PET-MAD-S 1.6 (machine-learned potential) run on BiTaSe4 [Cm] (remark: doubtful: it includes the strain energy of another functional's geometry) finished: E_form = -0.5 eV atom⁻¹